Na2Ti2Sb2O (I4/mmm), +2.4% biaxial strain in the (001) plane, other dimensions held by MACE-MPA-0 (machine-learned potential) -> energy relative to the unstrained cell 12.16 meV/atom, mean in-plane stress, positive in tension 3.685 GPa
2H-Ag, (11-20) biaxial strain, ε = +1.5% by SevenNet-0 (machine-learned potential) -> energy relative to the unstrained cell 2.273 meV/atom, mean in-plane stress, positive in tension 1.357 GPa
Pb2ZrTiO6 (Pmm2), -3% uniaxial strain along [010] by SevenNet-0 (machine-learned potential) -> energy relative to the unstrained cell 4.627 meV/atom, uniaxial stress, positive in tension -3.095 GPa
YAlSe3 (R32), -3% biaxial strain in the (0001) plane by MACE-MPA-0 (machine-learned potential) -> energy relative to the unstrained cell 15.38 meV/atom, mean in-plane stress, positive in tension -3.439 GPa
GaTlIn2Te4 (I222), (100) biaxial strain, ε = -1.2% by PET-OMat-S (machine-learned potential) -> energy relative to the unstrained cell 0.986 meV/atom, mean in-plane stress, positive in tension -0.420 GPa
CaFCl (P4/nmm), +1.5% biaxial strain in (001), no Poisson relaxation by r²SCAN+D3(BJ) -> energy relative to the unstrained cell 2.737 meV/atom, mean in-plane stress, positive in tension 2.115 GPa
Sn4CuAg11 (Fmm2), (010) biaxial strain, ε = -3% by r²SCAN (remark: doubtful) -> energy relative to the unstrained cell 11.86 meV/atom
Cd6HgTe7 (R3m), +3% uniaxial strain along [0001] by RPBE -> energy relative to the unstrained cell 4.301 meV/atom, uniaxial stress, positive in tension 1.251 GPa
In2PAs (Cm), +2% [100] uniaxial strain, lateral dimensions fixed by GFN1-xTB (tight binding) -> energy relative to the unstrained cell 3.042 meV/atom, uniaxial stress, positive in tension 1.780 GPa
T′-Nd2CuO4 (I4/mmm), +1.8% shear strain between [100] and [001] by SevenNet-0 (machine-learned potential) -> energy relative to the unstrained cell 0.466 meV/atom, shear stress 0.598 GPa
Hg6Si2O7, sheet, +2.4% uniaxial strain along a shortest lattice vector by GGA-PBE -> energy relative to the unstrained cell 0.514 meV/atom, uniaxial stress, positive in tension 0.300 N/m
SnGe2 (C2/m), +3% biaxial strain in the (001) plane, other dimensions held by GFN1-xTB (tight binding) -> energy relative to the unstrained cell 21.97 meV/atom, mean in-plane stress, positive in tension 4.077 GPa